Simulation summary

Calculations on a neutral germanium antisite on the nickel site in Hf2TiNi4Ge4 [Immm] (33-atom supercell, elemental reference states) with r2SCAN meta-GGA yield a defect formation enthalpy ΔHf of 2.55 eV.
Calculations on Ti3ZnAl [C2/c] with DFT-LDA yield an electronic density of states near the Fermi level (within about 0.4 eV) of 0.988 states/eV per atom.
With DFT (PBEsol), we obtain for a (111) film of Cs2MnBr6 (about 12 Å thick (on the ordered crystal's own axes), with K for the outermost Cs) a largest on-site spin moment of 2.955 μ_B.
Calculations on an AgCuF6(10-10) slab [R-3] (6.1 Å slab) with DFT (PBEsol) yield a surface energy per unit area of 0.50 J/m2.
Calculations on InAl4AsSb2P2 [Imm2] with PET-OMat-S (machine-learned potential) yield a VRH shear modulus G of 33.54 GPa, an E_Hill of 84.61 GPa, a maximum zone-centre vibrational frequency of the computational cell of 410.1 cm-1, an energy of mixing ΔE_mix (reference states: InAl4AsSb4 and InAl4AsP4, both in space group Imm2) of 35.97 meV per atom, a ν_VRH of 0.261 and a Vickers hardness predicted by an empirical model of 5.065 GPa.
Calculations on F substituting for O (next to 2 Ir) in Y2Ir2O7 [Fd-3m] (1 in 28) with HSE06 hybrid DFT (remark: doubtful: it includes the strain energy of another functional's geometry) yield an energy of substitution of -1.23 eV.
Calculations on a freestanding sheet of La2PbI2 [P-3m1] (number of layers: 2) with r²SCAN+D3(BJ) yield a directionally averaged hole effective mass (harmonic mean) of 0.565 m_e.
Calculations on a neutral missing chromium atom in CrAl2 [Cmcm] (supercell size: 48 atoms, chemical potential limit: Cr-rich) with r2SCAN meta-GGA yield a defect formation enthalpy ΔHf of 1.15 eV.
With r²SCAN+rVV10, we obtain for Te substituting for S (next to 2 Cd and 2 Zn) in Cd3Zn3S2Se4 [Pm] (1 in 4) an energy of substitution of 1.18 eV.
With DFT (PBEsol), we obtain for a chromium-for-copper substitution in L10 AuCu [P4/mmm] (1 of 16 replaced) an electronic density of states near the Fermi level (within about 0.4 eV) of 0.332 states/eV per atom, a spin polarization near the Fermi level of 5.05 %, a net spin magnetic moment per cell of 3.732 μ_B and a largest on-site spin moment of 3.415 μ_B.
Calculations on a Pt5Pd4(010) slab [Immm] (4.1 Å slab) with EAM (force field) yield a surface energy per unit area of 2.35 J/m2.
With SevenNet-0 (machine-learned potential), we obtain for the (100) surface of TiVO4 [Pmma] (3.8 Å film) a surface energy per unit area of 0.45 J/m2.
Calculations on IrCo2 [P-6m2] with SevenNet-l3i5 (machine-learned potential) (remark: not the ground state) yield a heat of formation of 0.05 eV atom⁻¹.
Calculations on a neutral zirconium self-interstitial in Y2ZrP3 [I4/mmm] (30-atom supercell, elemental reference states) with HSE06 hybrid DFT (remark: doubtful: it includes the strain energy of another functional's geometry) yield a defect formation enthalpy ΔHf of 3.38 eV.
With r²SCAN+D3(BJ), we obtain for a neutral Se vacancy (site 5 of 7) in SnPt3SSe7 [P3m1] (48-atom cell) an average outward movement of the atoms coordinating the defect site of 0.047 Å and a maximum host-atom displacement of 0.074 Å.
Calculations on a bismuth-for-tellurium substitution (site 3 of 6) in WMoSeTe3 [Pm] (x_Bi = 8.33%) with rev-vdW-DF2 yield an electronic density of states near the Fermi level (within about 0.4 eV) of 0.401 states/eV per atom.